Within r²SCAN+rVV10 with HSE06 band edges, orthorhombic Bi2TeO6(010)/orthorhombic Rb2PtS2(001) is found to have a valence offset (film less substrate) of -2.47 eV and a conduction offset (film less substrate) of -1.91 eV.

the orthorhombic Sr3Sn2O7(100)/cubic Si(110) interface was studied in r²SCAN+rVV10, where its work of separation equals 1.08 J/m², its shortest distance across equals 1.63 Å and its interface dipole equals -3.67 eV.

Within r²SCAN+rVV10, the TaN(10-10) [P-6m2]/bcc W(100) interface is found to have a work of separation of 3.72 J/m², a shortest distance across of 2.03 Å and a contact potential of 1.12 eV.

Within r²SCAN with HSE06 band edges, AuAl2 on InGaP2(001) (remark: this method failed a lab check: a barrier's change between two contacts on one III–V crystal; this method failed a lab check: a barrier's change between two nitrides or other such compounds on Si or Ge) is found to have an electron barrier of 0.787 eV and a hole barrier of 0.946 eV.

Within r²SCAN+rVV10, Fm-3m ZrN(100) on Pmc21 AlGaN2(110) [wurtzite (10-10)], fit 2 (remark: this method failed a lab check: work of separation) is found to have a work of separation of 1.79 J/m².

Fm-3m Au(110) on R-3m KLaTe2(0001), fit 3 was studied in r²SCAN+rVV10 with HSE06 band edges (remark: this method failed a lab check: a barrier's change between two metals on one substrate), where its electron barrier equals 2.03 eV and its hole barrier equals -0.0666 eV.

Within r²SCAN+rVV10 with HSE06 band edges, orthorhombic Cu2GeTe3(101) on cubic ZnS(111)A (remark: this method failed a lab check: a barrier's change between two metals on one substrate) is found to have an electron barrier of 1.92 eV and a hole barrier of 1.48 eV.

Within r²SCAN+rVV10, the cubic MgAg(110)/perovskite LaLuO3(100) interface is found to have a shortest distance across of 2.03 Å and an interface dipole of 1.80 eV.

The (100) surface of zircon (O4SiZr) was studied in r²SCAN, where its surface energy equals 1.08 J/m2.

Within r²SCAN, BeS5Zn4 (I-4m2, #119) is found to have a formation energy of -1.01 eV/atom.

Within r²SCAN+rVV10 with HSE06 band edges, fluorite-type PrH2(111) on chalcopyrite CaGeN2(110) (remark: this method failed a lab check: a barrier's change between two metals on one substrate; 4f levels left out) is found to have an electron barrier of 2.23 eV and a hole barrier of 1.78 eV.

Within r²SCAN+rVV10, the orthorhombic PdSi(111)/rhombohedral YOF(0001) interface (remark: this method failed a lab check: work of separation) is found to have a work of separation of 0.435 J/m².

the trigonal Sb2Te(0001)/cubic BaNbO3(111) interface was studied in r²SCAN+rVV10, where its work of separation equals 1.80 J/m², its shortest distance across equals 2.68 Å and its contact potential equals 0.467 eV.

the tetragonal Cu2ZnGeS4(001)/orthorhombic Bi2TeO6(010) interface was studied in r²SCAN+rVV10, where its work of separation equals 0.633 J/m², its shortest distance across equals 2.09 Å and its interface dipole equals -0.888 eV.

the cubic TiRu(110)/rhombohedral RbDyO2(10-14) interface was studied in r²SCAN+rVV10 (remark: this method failed a lab check: work of separation), where its work of separation equals 1.30 J/m².

the interface of Al0.25Ga0.75As0.0625Sb0.9375 with InAs on GaSb(001) was studied in HSE06 + spin-orbit coupling, where its electron barrier from the first layer into the second equals -1.01 eV, its hole barrier from the first layer into the second equals 0.450 eV, its calculated first layer's gap equals 0.827 eV and its calculated second layer's gap equals 0.263 eV.